Calculated properties

We ran DFT-r2SCAN on Ag2SnTe3 [Imm2] and found that its E_form is -0.16 eV/atom. We ran HSEsol on NaLiGa2Te4 [I222] and found that its computed direct band gap is 1.11 eV, its crystallographic density Dx is 5.19 g/cm3 and its decomposition energy ΔEd (compound minus competing phases) is 49 meV/atom. When FeLiS2 [R3, no. 146] is calculated with DFT-r2SCAN, the net magnetic moment μ is 0.00 μB per atom. We ran DFT-r2SCAN on W2CoLi2O8 [P-1, no. 2] and found that its site magnetic moment (max.) is 2.55 Bohr magnetons, its magnetisation μ0M is 0.00 T and its energetic preference for ferromagnetism over the lowest-lying alternative ordering is -6 meV per magnetic atom. When LaB8 [R-3m, no. 166] is calculated with DFT-PBE, the K0 is 209 GPa. We ran DFT-r2SCAN on rhombohedral germanium telluride (spin-restricted) and found that its crystallographic density Dx is 5.94 g/cm3 and its atomisation energy per atom is 3.10 eV/atom. Experimentally, GeTe (R3m) has a density of 6.14 g/cm³ and a cohesive energy of 589 kJ/mol (heats of formation). When SnTl4S4 [P-421c, no. 114] is calculated with DFT-HSE06, the computed VBM–CBM gap is 1.62 eV. As measured, SnTl4S4 (P21/c) has a band gap of 2.0 eV. When CdTiB [P63/mmc, no. 194] is calculated with DFT-r2SCAN, the E_form is -0.59 eV/atom. When Fe2MnCoO6 [R3, no. 146] (transition: Curie) is calculated with r²SCAN+U fit to orders, Monte Carlo, the Curie temperature from exchange parameters fitted to energies of magnetic configurations is 526 K. When Th2SeS2 [Pnma, no. 62] (spin-restricted) is calculated with r²SCAN+rVV10, the E_form is -2.16 eV/atom. We ran DFT-r2SCAN on Au2BaP4 [Fddd, no. 70] and found that its crystallographic density Dx is 6.44 g/cm3, its decomposition energy ΔEd (compound minus competing phases) is 30 meV/atom and its atomisation energy per atom is 3.76 eV/atom. We ran the learned potential PET-OMATPES, at its own relaxed structure and not DFT's on FeNiK2O4 [I-4, no. 82] and found that its mean atomic volume of the MLFF-optimized structure is 14.64 A^3/atom, its E_f (MLIP energies, MLIP-relaxed geometries) is -1.490 eV/atom and its formation energy with respect to competing phases, with relaxations and energies from the same ML interatomic potential is 48 meV/atom.